Computed values

Si(100)-(2×1) with coadsorbed NH<sub>2</sub> and H (one pair per dimer, all NH<sub>2</sub> along one edge of the dimer row), band of the scissor of NH2 bonded to Si (4 modes per cell) at the reacting site before the step N-H* + MoO2Cl2 → N-MoO2Cl* + HCl, cell area 1.2 nm² by r2SCAN+rVV10 (remark: not checked against measurements; this method's intensities are noisy on Si and Ge, and weak ones by twofold or more) → infrared intensity (per cell, field normal to the surface) 41 km/mol
α-cristobalite SiO<sub>2</sub>(101) slab bearing 4.9 NH<sub>2</sub> per square nanometer of surface, band of the rock of CH3 bonded to Si (mixed with the antisymmetric Si-C stretch of CH3 bonded to Si; the 3rd highest in wavenumber of 3 such; 2 modes per cell) at the reacting site after the step N-H* + SiMe3(NMe2) → N-SiMe3* + HNMe2, cell area 1.6 nm² by PBEsol (remark: not checked against measurements; one of several forms of this termination; the product may have lower forms; rough, from few k-points) → infrared intensity (per cell, summed over both in-plane directions) 100 km/mol
bare AlN(10-10), band of the antisymmetric deformation of CH3 bonded to Al and Si (mixed with the antisymmetric deformation of CH3 bonded to Si; 2 modes per cell) at the reacting site after the step SiMe3(NMe2) → SiMe3* + NMe2*, cell area 0.9 nm² by rev-vdW-DF2 (remark: not checked against measurements; the product may have lower forms) → infrared intensity (per cell, field normal to the surface) 2.4 km/mol
hydroxylated α-Al2O3(0001), with 15.3 bridging OH per nm², band of the bend of OH bonded to two Al (the 3rd highest in wavenumber of 3 such; one mode per cell) at the reacting site before the step O-H* + SiMe2(NMe2)2 → O-SiMe2(NMe2)* + HNMe2, 1.4 nm² cell by PBEsol (remark: not checked against measurements; less sure, as it couples to atoms that were held; rough, from few k-points) → infrared intensity (per cell, summed over both in-plane directions) 630 km/mol
β-Si<sub>3</sub>N<sub>4</sub>(0001) surface terminated with 6.0 NH<sub>2</sub> and 6.0 NH per nm², band of the symmetric N-H stretch of weakly hydrogen-bonded NH2 bonded to Si (one mode per cell) at the reacting site after the step N-H* + SiMe2(NMe2)2 → N-SiMe2(NMe2)* + HNMe2, cell area 1.5 nm² by rev-vdW-DF2 (remark: not checked against measurements; the product may have lower forms) → infrared intensity (per cell, field normal to the surface) 34 km/mol